Calculated properties

crystal	system	method	remark	length of the C–H bond [Å]	length of the C–N bond [Å]	C–C bond length [Å]	vertical offset Δz from the highest non-H atom of the pre-adsorption surface [Å]
dried amorphous SiO2, with strained, exposed Si and 1.4 free OH per nm²	C atom (bonded to H, N and C) of intact adsorbed pyrrole, coverage 0.69 per nm²	r2SCAN+rVV10	one small patch, and a learned potential made the glass; the surface is metastable, as it has a lower form	1.08	1.32	1.41	0.3